First-principles data

Ca₃AsBr₃ (space group Pm3̄m)
functional: derived from G₀W₀@HSE06
G₀W₀ quasiparticle gap opening relative to HSE06: 1.22 eV

GdZnSi (gadolinium zinc silicide) (space group P6₃/mmc)
functional: PBE
highest magnetic moment on any atom: 7.08 μ_B
net magnetization: 1.41 T
spin polarization ratio at the Fermi energy (absolute value): 45 %
energy of the lowest non-ferromagnetic order relative to the ferromagnetic state: 5 meV per magnetic atom